DFT results

α-SiO2(0001) (quartz) with 9.7 geminal Si–OH groups per nm², surface O atom (bonded to H and Si, and to In of the adsorbate; donating an H bond to O; 0.2 Å below the adsorbate-free surface's top heavy atom) beside the adsorbed product of the step O-H* + InMe3 → O-InMe2* + CH4, coverage 0.70 × 10¹⁴ cm⁻²
functional: r²SCAN+rVV10
remark: the product may have lower forms
d(O–H): 0.99 Å
d(O–Si): 1.64 Å
O–In bond length to the adsorbate: 2.37 Å
H···A contact length of the donated hydrogen bond (A = O): 1.68 Å

amorphous Al2O3 with 7.2 F atoms/nm², O atom (bonded to H and O, and to Al of the surface) of intact adsorbed H2O2, coverage 0.90 × 10¹⁴ cm⁻²
functional: r²SCAN+rVV10
remark: one small patch, and a learned potential made the glass; the surface is metastable, as it has a lower form; a bond of the surface opens
d(O–H): 0.97 Å
O-O bond distance: 1.44 Å
oxygen–aluminum bond distance to the surface: 1.95 Å
height z (z = 0 at the top heavy atom of the adsorbate-free surface): 0.1 Å

clean Cu2O(111), surface O atom (bonded to H and 3 Cu; donating an H bond to O, donating an H bond to S; 0.1 Å below the adsorbate-free surface's top heavy atom) beside reacted MeSO3H (split into CH3O3S (on Cu) and H (on O)), coverage 0.81 × 10¹⁴ cm⁻²
functional: r²SCAN+rVV10
remark: another termination may be more stable; the surface is metastable, as it has a lower form; includes a rearrangement of the slab; other products may be lower
d(O–H): 1.01 Å
minimum bond distance r_min(O–Cu): 1.86 Å
longest O–Cu bond length: 1.90 Å
H···A contact length of the donated hydrogen bond (A = S): 2.58 Å
H···A contact length of the donated hydrogen bond (A = O): 1.61 Å

hydroxylated monoclinic ZrO2 (-111) facet with 4.5 μ-OH groups per nm², O atom (in C4H13HfN2O; bonded to H and Hf, and to Zr of the surface) of the adsorbed product of the step O-Hf(NMe2)3* + H2O → O-Hf(NMe2)2(OH)* + HNMe2 (earlier: Hf(NMe2)4 binds at O-H and loses NMe2 as HNMe2), coverage 0.75 × 10¹⁴ cm⁻²
functional: r²SCAN+rVV10
remark: the product may have lower forms
d(O–H): 0.96 Å
d(O–Hf): 2.09 Å
oxygen–zirconium bond distance to the surface: 2.22 Å
height z (z = 0 at the top heavy atom of the adsorbate-free surface): 0.9 Å

hydroxylated monoclinic HfO2(-111), with 2.3 terminal OH and 2.3 bridging OH per nm², surface O atom (bonded to H and Hf, and to W of the adsorbate; accepting an H bond from O, donating an H bond to O; 0.2 Å above the adsorbate-free surface's top heavy atom) beside reacted W(NtBu)2(NMe2)2 (turned into C12H31N4OW (with OH from the slab, on Hf and O)), coverage 0.57 per nm²
functional: r²SCAN+rVV10
remark: other products may be lower
d(O–H): 0.97 Å
d(O–Hf): 2.77 Å
O–W bond length to the adsorbate: 2.09 Å
acceptor···H separation in the H bond accepted from O–H: 1.57 Å
H···A contact length of the donated hydrogen bond (A = O): 1.90 Å

rutile SnO2(110) bearing terminal and bridging OH at 4.7 and 4.7 nm⁻² respectively, O atom (in C2H8NOSn; bonded to H and Sn) of the adsorbed product of the step (O)2Sn(NMe2)2* + H2O → (O)2Sn(NMe2)(OH)* + HNMe2 (earlier: Sn(NMe2)4 binds at O-H and loses NMe2 as HNMe2, then the grafted group loses NMe2 as HNMe2 to another O-H), coverage 0.78 × 10¹⁴ cm⁻²
functional: r²SCAN+rVV10
remark: one NMe2 had taken a further hydrogen beforehand, which the equation doesn't show; the product may have lower forms
d(O–H): 0.96 Å
d(O–Sn): 1.97 Å
height z (z = 0 at the top heavy atom of the adsorbate-free surface): 2.5 Å

hydroxylated anatase TiO2(001), with 4.7 terminal OH per nm², O atom (bonded to H and C; accepting an H bond from O, donating 2 H bonds to O) of intact adsorbed acetylacetone (enol), coverage 0.78 per nm²
functional: r²SCAN+rVV10
remark: the real surface's full reconstruction is left out
d(O–H): 1.02 Å
d(O–C): 1.31 Å
acceptor···H separation in the H bond accepted from O–H: 2.04 Å
shortest donated H···O hydrogen-bond length: 1.54 Å
height z (z = 0 at the top heavy atom of the adsorbate-free surface): 1.2 Å

amorphous Si2N2O surface with NH2, OH and NH densities of 1.7, 3.4 and 3.4 nm⁻², respectively, surface O atom (bonded to H and Si, and to Hf of the adsorbate; donating an H bond to O; 1.1 Å below the adsorbate-free surface's top heavy atom) beside intact adsorbed Hf(NMe2)4, coverage 0.85 × 10¹⁴ cm⁻²
functional: r²SCAN+rVV10
remark: one small patch, and a learned potential made the glass; the surface is metastable, as it has a lower form
d(O–H): 0.98 Å
d(O–Si): 1.69 Å
O–Hf bond length to the adsorbate: 2.69 Å
H···A contact length of the donated hydrogen bond (A = O): 1.75 Å

bare InP(110), O atom (bonded to H and O) of intact adsorbed H2O2, coverage 0.68 per nm²
functional: r²SCAN+rVV10
remark: at best metastable, as a reacted form is lower
d(O–H): 0.99 Å
O-O bond distance: 1.44 Å
height z (z = 0 at the top heavy atom of the adsorbate-free surface): 1.9 Å

hydroxylated hexagonal La2O3(0001), with 10.0 OH per nm², surface O atom (bonded to H and 2 La, and to Zr of the adsorbate; donating an H bond to O; 0.1 Å above the adsorbate-free surface's top heavy atom) beside the adsorbed product of the step O-H* + Zr(NEtMe)4 → O-Zr(NEtMe)3* + HNEtMe, coverage 0.83 per nm²
functional: r²SCAN+rVV10
remark: one of several forms of this termination; the surface is metastable, as it has a lower form; the product may have lower forms
d(O–H): 0.96 Å
minimum bond distance r_min(O–La): 2.53 Å
longest O–La bond length: 2.68 Å
O–Zr bond length to the adsorbate: 2.22 Å
H···A contact length of the donated hydrogen bond (A = O): 2.21 Å

bare In0.5Ga0.5As(110), O atom (bonded to H and C) of intact adsorbed acetic acid, coverage 0.69 per nm²
functional: r²SCAN+rVV10
remark: the alloy is an ordered stand-in
d(O–H): 1.00 Å
d(O–C): 1.31 Å
height z (z = 0 at the top heavy atom of the adsorbate-free surface): 2.3 Å

hydroxylated wurtzite ZnO(0001) surface with 5.6 OH per nm² in bridge sites, surface O atom (bonded to H and Zn, and to Hf of the adsorbate; donating an H bond to O; 0.6 Å above the adsorbate-free surface's top heavy atom) beside the adsorbed product of the step O-H* + Hf(NMe2)4 → O-Hf(NMe2)3* + HNMe2, coverage 0.92 × 10¹⁴ cm⁻²
functional: r²SCAN+rVV10
remark: the slab has an unscreened polarization field; the product may have lower forms
d(O–H): 0.97 Å
d(O–Zn): 2.05 Å
O–Hf bond length to the adsorbate: 2.18 Å
H···A contact length of the donated hydrogen bond (A = O): 2.10 Å